HSE06-D3(BJ)//r2SCAN+rVV10 predicts that GaCl3 adsorbed on a full inhibitor layer of aniline (bound by aniline + OH* → C6H6N* + H2O; 4.2 per nm²), less one molecule per cell, on amorphous HfO2 with 6.7 OH per 100 Å² of surface (slab cell with a surface area of 1.19 nm²) (remark: not checked against measurements; one patch of a glass that a learned potential made) has an adsorption energy for molecular (undissociated) adsorption, negative if favourable of -1.22 eV. r2SCAN+rVV10 gives the reaction Mn(EtCp)2 → C14H17Mn* + H* (by C-H scission, on the surface's metal atoms; Mn(EtCp)2 = bis(ethylcyclopentadienyl)manganese) on bare TiN(100) (1.16 nm² cell) (remark: this method missed its lab check on barriers; crowded by its periodic images; the adsorbed molecule has a nearly broken bond) an Ea from the adsorbed state of 0.55 eV. transition-state theory on r2SCAN+rVV10 gives the reaction O-H* + MoO2Cl2 → O-MoO2Cl* + HCl at a full inhibitor layer of (dimethylamino)trimethylsilane (bound by SiMe3(NMe2) + H* → SiC3H9* + C2H7N; 3.3 per nm²), less one molecule per cell, on Si0.5Ge0.5(100) surface in which each Si–Ge dimer has OH on Si and H on Ge, with the OH alternating between the two sides of the row (A = 1.22 nm², P = 10 Pa) (remark: not checked against measurements; one random arrangement of the alloy; with estimated vibrations) a log10(net TOF / s⁻¹) at 250 °C, without competing reactions of 0.6, a log10(net TOF / s⁻¹) at 400 °C, without competing reactions of 0.2 and a log10(net TOF / s⁻¹) at 550 °C, without competing reactions of 0.1. transition-state theory on r2SCAN+rVV10 predicts that MoCl5 adsorbed on a full inhibitor layer of benzoic acid (bound by PhCOOH → C7H5O2* + ½ H2; 2.0 per nm²) on bare W(110) surface (slab cell with a surface area of 1.48 nm²) (remark: not checked against measurements; the inhibitors move aside, over an unknown barrier; with estimated vibrations) has an Arrhenius Ea for molecular desorption at 400 °C of 1.78 eV, a log10 of the attempt frequency for molecular desorption in s⁻¹ at 400 °C of 17.7, a log10(k_des/s⁻¹) for molecular desorption at 250 °C of 0.5, a log10(k_des/s⁻¹) for molecular desorption at 400 °C of 4.4 and a log10(k_des/s⁻¹) for molecular desorption at 550 °C of 6.8. transition-state theory on HSE06-D3(BJ)//r2SCAN+rVV10 predicts that dicarbonyl(cyclopentadienyl)cobalt adsorbed on a full inhibitor layer of bis(dimethylamino)dimethylsilane (bound by SiMe2(NMe2)2 + H* → SiC4H12N* + C2H7N; 2.1 per nm²), less one molecule per cell, on amorphous SiO2 with 4.1 OH per 100 Å² of surface (slab cell with a surface area of 1.45 nm²) (remark: not checked against measurements; one patch of a glass that a learned potential made; the reference layer relaxed to a lower form; the slab has a lower form; with estimated vibrations) has an Arrhenius Ea for molecular desorption at 250 °C of 0.58 eV, a log10(k_des/s⁻¹) for molecular desorption at 150 °C of 10.3, a log10(k_des/s⁻¹) for molecular desorption at 250 °C of 11.6 and a log10(k_des/s⁻¹) for molecular desorption at 350 °C of 12.5. transition-state theory on rev-vdW-DF2//r2SCAN+rVV10 predicts that the reaction [C5H4N]* + Ru(tmm)(CO)3 → [C5H4N]Ru(tmm)(CO)2* + CO (Ru(tmm)(CO)3 = tricarbonyl(trimethylenemethane)ruthenium) at a full inhibitor layer of pyridine (bound by pyridine → C5H4N* + ½ H2; 4.7 per nm²) on bare Cu(111) (1.48 nm² cell, gas at 10 Pa) (remark: not checked against measurements; from a constrained structure, not a true saddle; with estimated vibrations) has a common logarithm of the forward reaction rate coefficient (per second, from the adsorbed state) at 250 °C of -18.3 and a log10 of the reaction probability per impingement at T = 250 °C of -32.8. transition-state theory on rev-vdW-DF2//r2SCAN+rVV10 (no better than guessing on published processes) gives the initial uptake of tris(cyclopentadienyl)lanthanum with no inhibitor on clean TiN(100) vs. a-HfO2 with 6.7 OH/nm² (precursor gas at 10 Pa) (remark: this method missed its lab check on sticking probabilities; first steps on ideal surfaces, not a film's selectivity; one patch of a glass that a learned potential made; the limits are for a further step that takes 1 s or no time; this approach missed its lab check on selectivity; uptake on TiN(100) may be too high) a lower limit of log10(uptake rate on TiN(100) / uptake rate on HfO2) at 150 °C of -6.3, a lower limit of log10(uptake rate on TiN(100) / uptake rate on HfO2) at 250 °C of -6.0, a lower limit of log10(uptake rate on TiN(100) / uptake rate on HfO2) at 350 °C of -5.8, a log10 of the TiN(100)/HfO2 uptake rate ratio, upper limit, at 150 °C of 0.0, a log10 of the TiN(100)/HfO2 uptake rate ratio, upper limit, at 250 °C of -0.1 and a log10 of the TiN(100)/HfO2 uptake rate ratio, upper limit, at 350 °C of -0.5. transition-state theory on r2SCAN+rVV10 predicts that the reaction Si-H* + HfCp(NMe2)3 → Si-Hf(C5H5)(NMe2)2* + HNMe2 (HfCp(NMe2)3 = (cyclopentadienyl)tris(dimethylamido)hafnium) on Si(100)-(2×1):NH2,H (one pair per dimer, NH2 confined to one side of the dimer row) (A = 1.18 nm², P = 10 Pa) (remark: this method missed its lab check on sticking probabilities; a lower path may exist; with estimated vibrations) has a log10 A (s⁻¹), reaction from the adsorbed state, 250 °C of 10.4 and a common logarithm of the forward reaction rate coefficient (per second, from the adsorbed state) at 250 °C of 2.8. transition-state theory on HSE06-D3(BJ)//r2SCAN+rVV10 gives bis(acetylacetonato)dioxomolybdenum adsorbed on a full inhibitor layer of aniline (bound by aniline + OH* → C6H6N* + H2O; 4.5 per nm²), less one molecule per cell, on amorphous Al2O3 with 7.2 OH per nm² (1.11 nm² cell, gas at 10 Pa) (remark: not checked against measurements; crowded by its periodic images; one patch of a glass that a learned potential made; the slab has a lower form; with estimated vibrations) a log10 of the equilibrium fractional coverage by the intact molecule at 250 °C, ignoring reactions of -6.4. rev-vdW-DF2//r2SCAN+rVV10 predicts that the reaction Hf(NMe2)4 → HfC6H18N3* + C2H6N* (Hf(NMe2)4 = tetrakis(dimethylamido)hafnium) at a full inhibitor layer of butanethiol (bound by BuSH → C4H9S* + ½ H2; 5.0 per nm²), less one molecule per cell, on (110) face of molybdenum with a half monolayer of atomic oxygen adsorbed in threefold hollow positions (2×1 periodicity) (slab cell with a surface area of 1.82 nm²) (remark: not checked against measurements; from a constrained structure, not a true saddle; the inhibitors move aside, over an unknown barrier; the reference layer relaxed to a lower form) has an apparent activation energy relative to the separated reactants of 2.63 eV and an Ea from the adsorbed state of 3.24 eV. ωB97M-V//r2SCAN+rVV10 gives H2O adsorbed on a full inhibitor layer of octylphosphonic acid (bound by OctPO3H2 + NH2* → PC8H18O3* + NH3; 4.3 per nm²) on non-crystalline Si3N4 with 4.3 surface NH2 and 4.3 surface NH per square nanometer (slab cell with a surface area of 1.16 nm²) (remark: r2SCAN+rVV10 missed its lab check on layers' densities and losses; one patch of a glass that a learned potential made; the slab has a lower form) an adsorption energy for molecular (undissociated) adsorption, negative if favourable of -0.22 eV. HSE06-D3(BJ)//r2SCAN+rVV10 gives tricarbonyl(trimethylenemethane)ruthenium adsorbed on a full inhibitor layer of 3-hexyne (bound by hexyne + H* → C6H11*; 2.7 per nm²) on amorphous WO3 slab with a surface OH density of 4.1 per nm², modeling the native oxide on tungsten (slab cell with a surface area of 1.46 nm²) (remark: not checked against measurements; one patch of a glass that a learned potential made) an adsorption energy for molecular (undissociated) adsorption, negative if favourable of -0.69 eV. transition-state theory on HSE06-D3(BJ)//r2SCAN+rVV10 predicts that the reaction MoH(C5H5)2* + H2 → MoH2(C5H5)* + CpH on Cu2O(100) with 5.6 bridging OH per nm² (a model of copper's native oxide), carrying the product of MoCp2H2 → MoH(C5H5)2* + H* (A = 1.43 nm², P = 10 Pa) (remark: not checked against measurements) has a log10(net TOF / s⁻¹) at 150 °C, without competing reactions of -21.0, a log10(net TOF / s⁻¹) at 250 °C, without competing reactions of -16.5, a log10(net TOF / s⁻¹) at 350 °C, without competing reactions of -13.4 and a log10(net TOF / s⁻¹) at 450 °C, without competing reactions of -11.1. transition-state theory on r2SCAN+rVV10 gives (2,4-dimethylpentadienyl)(ethylcyclopentadienyl)ruthenium adsorbed on a full inhibitor layer of ethanol (bound by EtOH → C2H5O* + ½ H2; 5.7 per nm²), less one molecule per cell, on bare Ru(0001) surface (A = 1.57 nm², P = 10 Pa) (remark: not checked against measurements; with estimated vibrations) a log10 of the equilibrium fractional coverage by the intact molecule at 250 °C, ignoring reactions of -9.6. r2SCAN+rVV10 gives the reaction O-H* + Ti(NMe2)4 → O-Ti(NMe2)3* + HNMe2 (Ti(NMe2)4 = tetrakis(dimethylamido)titanium) on disordered RuO2 adlayer on Ru(0001) with surface OH coverage of 3.8 per nm² (model of native RuOx on Ru) (slab cell with a surface area of 1.57 nm²) (remark: its electronic state is in doubt; one patch of a glass that a learned potential made) a d(Ti–O) of the new bond in the product of 1.81 Å. transition-state theory on rev-vdW-DF2//r2SCAN+rVV10 (no better than guessing on published processes) predicts that the initial uptake of tris(acetylacetonato)ruthenium with no inhibitor on Co(0001) (bare) against a-Si3N4 terminated by NH2 at 4.3 per nm² and NH at 4.3 per nm² (precursor gas at 10 Pa) (remark: this method missed its lab check on sticking probabilities; first steps on ideal surfaces, not a film's selectivity; one patch of a glass that a learned potential made; the slab has a lower form; this approach missed its lab check on selectivity; uptake on Co(0001) may be too high) has a log10 of the relative uptake rate on Co(0001) versus Si3N4 at 150 °C of 16.0, a log10 of the relative uptake rate on Co(0001) versus Si3N4 at 250 °C of 14.4 and a log10 of the relative uptake rate on Co(0001) versus Si3N4 at 350 °C of 13.3. r2SCAN+rVV10 predicts that the reaction O-H* + HfCp(NMe2)3 → O-Hf(NMe2)3* + CpH (HfCp(NMe2)3 = (cyclopentadienyl)tris(dimethylamido)hafnium) on OH-terminated hexagonal La2O3(0001) at a coverage of 10.0 OH nm⁻² (slab cell with a surface area of 1.20 nm²) (remark: not checked against measurements; other bonds change too; the slab has a lower form; the surface has many forms, and lower ones may exist) has an adsorbed-product state energy with respect to the isolated reactants of -1.19 eV, a reaction energy including product desorption, relative to the separated reactants of -0.76 eV and an energy of desorption of the volatile product of 0.43 eV. RPBE//r2SCAN+rVV10 gives (cyclopentadienyl)tris(dimethylamido)hafnium adsorbed on clean (100) surface of TiC (slab cell with a surface area of 1.21 nm²) (remark: not checked against measurements) an adsorption energy for molecular (undissociated) adsorption, negative if favourable of 1.77 eV. transition-state theory on rev-vdW-DF2//r2SCAN+rVV10 (no better than guessing on published processes) gives the initial uptake of HfCl4 with no inhibitor on bare Cu(111) versus α-cristobalite SiO2(101) with 4.9 OCH3 per nm² (precursor at 10 Pa) (remark: this method missed its lab check on sticking probabilities; first steps on ideal surfaces, not a film's selectivity; the limits are for a further step that takes 1 s or no time; this approach missed its lab check on selectivity; uptake on methoxylated cristobalite may be too high) a lower limit of log10 of the uptake rate on Cu(111) over that on methoxylated cristobalite (150 °C) of 4.8, a lower limit of log10 of the uptake rate on Cu(111) over that on methoxylated cristobalite (250 °C) of 1.9, a lower limit of log10 of the uptake rate on Cu(111) over that on methoxylated cristobalite (350 °C) of 0.0, a upper limit of log10 of the uptake rate on Cu(111) over that on methoxylated cristobalite (150 °C) of 28.5, a upper limit of log10 of the uptake rate on Cu(111) over that on methoxylated cristobalite (250 °C) of 26.6 and a upper limit of log10 of the uptake rate on Cu(111) over that on methoxylated cristobalite (350 °C) of 25.3. transition-state theory on HSE06-D3(BJ)//r2SCAN+rVV10 gives the reaction O-[C3H9Si]* + Ru(EtCp)2 → O-Ru(EtCp)* + [C3H9Si]EtCp (Ru(EtCp)2 = bis(ethylcyclopentadienyl)ruthenium) at a full inhibitor layer of (dimethylamino)trimethylsilane (bound by SiMe3(NMe2) + H* → SiC3H9* + C2H7N; 2.7 per nm²), less one molecule per cell, on Mo native oxide, modeled as a-MoO3 with 4.1 OH/nm² (A = 1.46 nm², P = 10 Pa) (remark: not checked against measurements; a lower path may exist; a structure isn't fully relaxed; from a constrained structure, not a true saddle; its electronic state is in doubt; one patch of a glass that a learned potential made; the final products' energy is unknown; with estimated vibrations) a log10(net TOF / s⁻¹) at 150 °C, without competing reactions of -61.1, a log10(net TOF / s⁻¹) at 250 °C, without competing reactions of -49.6 and a log10(net TOF / s⁻¹) at 350 °C, without competing reactions of -41.8. transition-state theory on optB88-vdW//r2SCAN+rVV10 gives MoO2Cl2 adsorbed on a full inhibitor layer of bis(dimethylamino)dimethylsilane (bound by SiMe2(NMe2)2 → SiC4H12N* + C2H6N*; 1.3 per nm²), less one molecule per cell, on clean (001) surface of C54-type TiSi2 (slab cell with a surface area of 1.57 nm²) (remark: not checked against measurements; its electronic state is in doubt; the slab has a lower form; with estimated vibrations) an Arrhenius Ea for molecular desorption at 400 °C of 4.73 eV, a log10(k_des/s⁻¹) for molecular desorption at 250 °C of -27.8, a log10(k_des/s⁻¹) for molecular desorption at 400 °C of -17.6 and a log10(k_des/s⁻¹) for molecular desorption at 550 °C of -11.1. rev-vdW-DF2//r2SCAN+rVV10 predicts that tetrakis(dimethylamido)hafnium adsorbed on a full inhibitor layer of (dimethylamino)trimethylsilane (bound by SiMe3(NMe2) → SiC4H12N* + CH3*; 1.1 per nm²) on uncovered WC(0001) terminated by W (slab cell with a surface area of 0.88 nm²) (remark: not checked against measurements) has an adsorption energy for molecular (undissociated) adsorption, negative if favourable of -0.88 eV. transition-state theory on r2SCAN+rVV10 predicts that the reaction O-H* + Ru(EtCp)2 → O-Ru(EtCp)* + EtCpH (Ru(EtCp)2 = bis(ethylcyclopentadienyl)ruthenium) at a full inhibitor layer of (dimethylamino)trimethylsilane (bound by SiMe3(NMe2) + H* → SiC3H9* + C2H7N; 2.5 per nm²) on amorphous Si2N2O with 1.7 NH2, 3.4 OH and 3.4 NH per nm² (1.18 nm² cell, gas at 10 Pa) (remark: not checked against measurements; from a constrained structure, not a true saddle; its edge-sharing tetrahedra may be unusually reactive; one patch of a glass that a learned potential made; the final products' energy is unknown; the slab has a lower form; with estimated vibrations) has a log10(net TOF / s⁻¹) at 150 °C, without competing reactions of -51.4, a log10(net TOF / s⁻¹) at 250 °C, without competing reactions of -41.9 and a log10(net TOF / s⁻¹) at 350 °C, without competing reactions of -35.4.